Relaxed structures from a DFT study of B on Al's site in Al2SbAs (P-4m2)

They can include metastable forms and reference structures, such as a clean host or a free molecule. Learned potentials proposed many of the starting structures, and made any amorphous part.

A periodic cell (Al23As12BSb12), relaxed in r2SCAN+rVV10 with forces of up to 0.17 eV/Å left:
48
Lattice="-4.1789 -8.3578 -5.9181 4.1789 -8.3578 5.9181 -8.3578 4.1789 5.9181" pbc="T T T"
Sb -4.164 -8.15 -5.724
As -5.986 -6.27 -3.127
As -2.35 -6.275 -3.142
As -2.084 -10.494 -2.949
Al -6.205 -8.327 -1.672
Al -2.156 -8.338 -1.679
Al -6.191 -4.217 -1.666
Al -2.148 -4.21 -1.671
Al -2.044 -12.575 -1.537
Sb -8.32 -8.34 -0.065
Sb -8.307 -4.21 -0.052
Sb -4.18 -12.529 0.006
Sb -4.18 -8.369 0.012
Sb -0.05 -8.375 -0.043
Sb -4.176 -4.184 0.027
Sb -0.037 -4.163 -0.047
Sb 0.007 -12.747 0.201
B 0.005 -14.628 1.564
Al 0.015 -10.474 1.604
Al -4.171 -10.45 1.616
Al -8.365 -6.28 1.578
Al -4.204 -6.287 1.619
Al -0.004 -6.268 1.575
Al -8.457 -2.111 1.552
Al -4.222 -2.083 1.604
Al -0.017 -2.063 1.599
As -6.346 -2.092 2.943
As -6.268 -10.446 2.975
As -2.071 -10.44 2.97
As -6.306 -6.304 2.994
As -2.09 -6.271 2.956
As -2.111 -2.098 2.957
Al -2.083 -8.35 4.327
Al -6.292 -4.181 4.31
Al -2.098 -4.184 4.32
Al -6.278 0.002 4.305
Al -6.301 -12.507 4.38
Al -6.315 -8.393 4.386
Al 2.141 -8.308 4.384
Sb -4.177 -8.345 5.925
Sb 0.003 -8.34 5.939
Sb -4.192 -4.18 5.915
Al -4.147 -6.259 7.532
Al 0.101 -6.246 7.535
Al -4.155 -2.068 7.485
As -6.24 -6.224 8.908
As -2.046 -6.238 8.905
As -6.252 -2.081 8.865

A periodic cell (Al47As24BSb24), relaxed in r2SCAN+rVV10:
96
Lattice="0 8.3578 11.8363 8.3578 -12.5367 0 8.3578 12.5367 0" pbc="T T T"
Sb 8.36 4.192 0.003
Sb 8.362 8.409 0.005
Sb 8.361 -12.307 0.156
Sb 8.364 -8.582 0.162
B 8.36 -10.446 1.57
Al 8.362 -6.35 1.603
Al 4.179 -2.094 1.588
Al 8.36 -2.128 1.575
Al 12.544 -2.094 1.589
Al 4.081 2.087 1.577
Al 8.362 2.087 1.59
Al 12.64 2.086 1.577
Al 4.182 6.266 1.599
Al 8.363 6.296 1.596
Al 12.544 6.267 1.599
Al 8.361 10.524 1.589
As 1.832 2.088 2.798
As 14.886 2.087 2.8
As 6.272 -2.098 2.946
As 10.448 -2.098 2.945
As 6.221 2.09 2.933
As 10.501 2.091 2.935
As 6.275 -6.271 2.964
As 10.45 -6.271 2.963
As 6.272 6.268 2.961
As 10.452 6.267 2.961
As 6.276 10.44 2.951
As 10.446 10.441 2.95
Al 6.271 -4.179 4.323
Al 10.451 -4.178 4.322
Al 2.03 0.029 4.253
Al 6.261 0.002 4.3
Al 10.456 0.002 4.299
Al 14.689 0.028 4.255
Al 2.037 4.139 4.267
Al 14.688 4.14 4.269
Al 6.259 4.169 4.319
Al 10.461 4.171 4.321
Al 6.271 8.356 4.325
Al 10.45 8.356 4.323
Sb 8.363 -4.176 5.915
Sb 4.143 0.021 5.859
Sb 8.359 -0.001 5.89
Sb 12.575 0.023 5.858
Sb 4.144 4.149 5.891
Sb 12.58 4.149 5.89
Sb 0.006 4.185 5.933
Sb 8.36 4.163 5.91
Sb 4.181 8.359 5.921
Sb 8.362 8.354 5.919
Sb 12.54 8.361 5.921
Sb 8.361 12.524 5.921
Al 8.361 -6.257 7.522
Al 8.362 -2.08 7.502
Al 4.192 2.069 7.516
Al 8.361 2.073 7.511
Al 12.53 2.07 7.516
Al 4.148 6.258 7.505
Al 8.364 6.256 7.505
Al 12.576 6.259 7.504
Al 8.362 10.44 7.517
Al 4.195 10.472 7.488
Al 12.529 10.472 7.489
Al 8.363 14.62 7.51
As 6.269 -2.074 8.865
As 10.454 -2.078 8.864
As 6.289 2.052 8.899
As 10.431 2.053 8.899
As 6.259 6.246 8.857
As 10.466 6.246 8.86
As 2.069 6.297 8.909
As 14.653 6.297 8.911
As 6.27 10.445 8.875
As 10.453 10.446 8.875
As 6.27 14.628 8.875
As 10.453 14.627 8.877
Al 2.089 4.184 10.241
Al 6.269 4.16 10.234
Al 10.45 4.16 10.236
Al 14.633 4.184 10.242
Al 6.268 8.344 10.225
Al 10.454 8.345 10.226
Al 6.272 12.536 10.239
Al 10.448 12.536 10.24
Al 6.31 -0.037 10.296
Al 10.413 -0.039 10.293
Al 2.057 8.404 10.285
Al 14.666 8.407 10.284
Sb 8.36 4.107 11.831
Sb 4.182 4.172 11.832
Sb 12.54 4.173 11.833
Sb 8.361 8.34 11.825
Sb 4.182 8.353 11.827
Sb 12.541 8.351 11.826
Sb 4.181 12.54 11.833
Sb 12.54 12.54 11.834

A periodic cell (Al23As12BSb12), relaxed in HSE06:
48
Lattice="-4.1789 -8.3578 -5.9181 4.1789 -8.3578 5.9181 -8.3578 4.1789 5.9181" pbc="T T T"
Sb -4.165 -8.143 -5.73
As -5.994 -6.271 -3.122
As -2.342 -6.275 -3.135
As -2.086 -10.492 -2.95
Al -6.209 -8.332 -1.662
Al -2.153 -8.342 -1.668
Al -6.194 -4.214 -1.657
Al -2.144 -4.207 -1.66
Al -2.048 -12.575 -1.535
Sb -8.327 -8.343 -0.06
Sb -4.179 -12.53 0.007
Sb -4.181 -8.369 0.01
Sb -0.046 -8.374 -0.04
Sb -8.313 -4.209 -0.047
Sb -4.177 -4.186 0.024
Sb -0.032 -4.163 -0.044
Sb 0.007 -12.751 0.192
Al -8.45 -2.108 1.546
B 0.006 -14.626 1.565
Al 0.012 -10.478 1.596
Al -4.17 -10.45 1.609
Al -8.366 -6.281 1.576
Al -4.202 -6.287 1.613
Al -0.005 -6.267 1.571
Al -4.217 -2.085 1.597
Al -0.017 -2.059 1.59
As -6.34 -2.093 2.945
As -6.268 -10.445 2.972
As -2.071 -10.441 2.97
As -6.304 -6.303 2.993
As -2.09 -6.271 2.958
As -2.107 -2.099 2.957
Al -2.081 -8.35 4.332
Al -6.292 -4.182 4.315
Al -2.096 -4.184 4.326
Al -6.277 0.004 4.307
Al -6.297 -12.504 4.381
Al -6.31 -8.393 4.387
Al 2.138 -8.308 4.384
Sb -4.176 -8.343 5.925
Sb 0.006 -8.344 5.936
Sb -4.192 -4.178 5.912
Al -4.152 -6.256 7.525
Al 0.095 -6.25 7.525
Al -4.158 -2.071 7.483
As -6.244 -6.227 8.907
As -2.051 -6.236 8.902
As -6.255 -2.08 8.866

A periodic cell (Al23As12BSb12), relaxed in DD-RSH-CAM:
48
Lattice="-4.1789 -8.3578 -5.9181 4.1789 -8.3578 5.9181 -8.3578 4.1789 5.9181" pbc="T T T"
Sb -4.164 -8.15 -5.725
As -5.984 -6.27 -3.128
As -2.351 -6.276 -3.141
As -2.085 -10.494 -2.947
Al -6.205 -8.327 -1.664
Al -2.155 -8.339 -1.67
Al -6.191 -4.217 -1.657
Al -2.147 -4.21 -1.663
Al -2.043 -12.576 -1.528
Sb -8.322 -8.34 -0.064
Sb -8.308 -4.21 -0.051
Sb -4.179 -12.53 0.004
Sb -4.179 -8.37 0.01
Sb -0.05 -8.374 -0.045
Sb -4.176 -4.185 0.026
Sb -0.037 -4.162 -0.048
Sb 0.007 -12.746 0.2
Al -8.459 -2.111 1.544
B 0.005 -14.627 1.554
Al -4.171 -10.45 1.607
Al 0.015 -10.474 1.594
Al -8.367 -6.28 1.571
Al -4.204 -6.288 1.611
Al -0.003 -6.267 1.564
Al -4.222 -2.083 1.595
Al -0.017 -2.063 1.589
As -6.347 -2.091 2.944
As -6.269 -10.445 2.976
As -2.07 -10.441 2.97
As -6.306 -6.303 2.995
As -2.089 -6.272 2.956
As -2.109 -2.099 2.957
Al -2.083 -8.35 4.336
Al -6.292 -4.18 4.319
Al -2.098 -4.184 4.329
Al -6.277 0.003 4.314
Al -6.3 -12.506 4.389
Al -6.315 -8.392 4.395
Al 2.142 -8.308 4.392
Sb -4.178 -8.345 5.926
Sb 0.004 -8.341 5.937
Sb -4.194 -4.18 5.916
Al -4.148 -6.259 7.525
Al 0.101 -6.246 7.527
Al -4.157 -2.068 7.478
As -6.241 -6.225 8.91
As -2.047 -6.237 8.906
As -6.253 -2.081 8.866
